Task: estimate the HSE06 on r²SCAN+rVV10 geometries result for rutile TiO2 with 2 Ti replaced by Al and 1 oxygen vacancy in a supercell of 16 formula units (most stable candidate in the search, +1% biaxially strained (001) layer with monoclinic Cm symmetry) (remark: not checked against measurements; the rutile cell can't hold a distortion that may lower it).
Answer: calculated band gap 3.5 eV

Q: What does TASK give for the oxygen vacancy with 2 neighboring O replaced by 2 N near the interface between amorphous SiO2 and amorphous InGaZnO4 (model 2) (a-InGaZnO4 side of interface 2, d = 0.5 Å) (remark: one site in one model; one charge is only metastable; the glass itself may hold the carrier; the defect moves or rebonds away from this site; includes a wider rearrangement of the stack; the same calculation in HSE06 missed its lab check)?
A: The ε(0/-2) − E_VBM, a-InGaZnO4 is 2.72 eV.

Q: What does PBEsol give for the band of the O-H stretch of OH bonded to Si (2 modes per cell) at the reacting site before the step O-H* + SiMe3Cl → O-SiMe2Cl* + CH4 on amorphous SiO2 surface model (OH coverage = 4.1 nm⁻²) (cell area 1.5 nm²) (remark: not checked against measurements; one small patch, and a learned potential made the glass)?
A: The per-cell infrared absorption intensity for light polarized normal to the surface is 67 km/mol.

Task: estimate the PBEsol on r²SCAN geometries result for one impact of a neutral 5 eV O atom on bare monoclinic HfO2(-111) slab (incident along the normal, on a line that passes 0.80 Å from O 1.2 Å below the top and 1.59 Å from Hf 1.2 Å below the top, slab at 0 K, at the moment of the greatest force on the projectile) (remark: not checked against measurements; one trajectory, not a mean).
Answer: P.E. w.r.t. the resting slab and a non-interacting projectile 1.75 eV

Q: What does RPBE//rev-vdW-DF2 give for Ru(MeCp) adsorbed on Ru(0001) (remark: the same calculation in rev-vdW-DF2 missed its lab check)?
A: The reaction energy of formation from solid ruthenium, gaseous CH4 and gaseous H2 is 6.84 eV.

Task: estimate the r²SCAN+rVV10 result for the etch step (*Si)2GeF2 → the surface without it + GeF2(g) (GeF2 leaving; once the site has reacted with 1 F2) on Si0.5Ge0.5(100) (2×1) reconstruction with one F on each atom of the dimers (site with one Ge atom initially bonded to two F (1.72, 1.77 Å) and two Si (2.39, 2.40 Å), 1.22 nm² surface cell) (remark: not checked against measurements; one random arrangement of the alloy).
Answer: E_rxn to the adsorbed product state 1.65 eV

Task: estimate the harmonic transition-state theory on optB88-vdW//rev-vdW-DF2 result for the reaction RuO(OH)* → RuO2* + H* on Ru/Si-terminated CsCl-type RuSi(110) (remark: the same calculation in rev-vdW-DF2 missed its lab check on barriers).
Answer: log10 of the rate constant of the forward reaction in s⁻¹ at 200 °C 2.9, log10 of the rate constant of the forward reaction in s⁻¹ at 300 °C 4.7 and log10 of the rate constant of the forward reaction in s⁻¹ at 400 °C 5.9

Q: What does transition-state theory on ωB97M(2)//PBE0-D3(BJ) give for the gas-phase reaction SiH3(NiPr2) → SiH3(NHiPr) + propene (remark: not checked against measurements)?
A: The base-10 logarithm of the high-pressure limiting rate constant (in s⁻¹) at 200 °C is -18.8, the base-10 logarithm of the high-pressure limiting rate constant (in s⁻¹) at 300 °C is -13.1 and the base-10 logarithm of the high-pressure limiting rate constant (in s⁻¹) at 400 °C is -9.1.

Q: What does CCSD(T)//ωB97X-D3(BJ) give for the gas-phase ion-pair formation e⁻ + toluene → Ph⁺ + CH3⁻ + e⁻ (remark: not checked against measurements)?
A: The thermochemical threshold Eth(0 K) is 12.56 eV.

Q: What does r²SCAN with semicore states give for an O atom (bonded to 3 Ga at 1.89 to 1.91 Å) in amorphous mixed oxide of indium, gallium and zinc in the atomic proportions 1:1:2 (defect-free, melt-quenched sample 2) (remark: such values missed their lab check; a learned potential made the glass)?
A: The ¹⁷O QCC (C_Q) is 5.56 MHz.

Task: estimate the RPBE//rev-vdW-DF2 result for C15 Al2Sc (remark: not checked against measurements).
Answer: Gibbs free energy of formation at 200 °C (harmonic approximation) -0.455 eV per atom, Gibbs free energy of formation at 300 °C (harmonic approximation) -0.450 eV per atom and Gibbs free energy of formation at 400 °C (harmonic approximation) -0.445 eV per atom

Q: What does PBE0-D3(BJ)/SMD//B3LYP-D4 give for the cleavage of the Si–N bond of the silicon nitride cluster model Si(NH2)3-NHSiF3 by HF in aqueous solution (microsolvated by 3 extra waters, 1 mol/L etchant, associative route) (remark: this method missed its lab check)?
A: The fourth transition-state free energy with respect to infinitely separated reactants (silicon–nitrogen bond cleavage, 25 °C) is 17.1 kJ/mol and the Gibbs free energy change from the separated reactants to the product complex at 25 °C is -66.3 kJ/mol.

Q: What does DLPNO-CCSD(T)/CBS//B3LYP-D4 plus ωB97M-V/SMD solvation give for hydrolysis of the Si–N bond in the silicon nitride cluster model Si(NH2)2(OH)-N(SiH3)2 by water in aqueous solution (associative mechanism in pure water, 3 extra explicit H2O, alternative to the lowest-energy path found) (remark: this method missed its lab check; ωB97M-V's Si-N barriers are far below those from measured etch rates)?
A: The activation free energy at 25 °C (largest rise from the reactants or any earlier minimum) is 83.8 kJ/mol.

Task: estimate the transition-state theory on r²SCAN-D4//PBE0-D3(BJ) result for the gas-phase reaction As(NEt2)3 → AsH(NEt2)2 + EtN=CHMe (remark: not checked against measurements).
Answer: base-10 logarithm of the high-pressure limiting rate constant (in s⁻¹) at 200 °C -17.8, base-10 logarithm of the high-pressure limiting rate constant (in s⁻¹) at 300 °C -12.3 and base-10 logarithm of the high-pressure limiting rate constant (in s⁻¹) at 400 °C -8.5

Q: What does r²SCAN+rVV10 give for a freestanding rutile-type TiO2 (P42/mnm) nanosheet with (101) faces and a thickness of 3 cation layers (nothing adsorbed on either face) (remark: not checked against measurements)?
A: The surface stress f along the 4.58 Å cell axis (f > 0 for tension) is 0.70 N/m, the in-plane surface stress normal to the 4.58 Å lattice vector (positive = tensile) is 0.69 N/m and the magnitude of the surface shear stress along the 4.58 Å cell edge is 0.04 N/m.

Q: What does r²SCAN+rVV10//rev-vdW-DF2 give for SiH3N(CH3)2* on Si-terminated PtSi(011) (setting with b < a < c) (remark: the same calculation in rev-vdW-DF2 missed its lab check)?
A: The Ead (negative = bound) is -1.63 eV and the formation energy ΔEf with respect to gaseous CH4, NH3, SiH4 and H2 is 0.23 eV.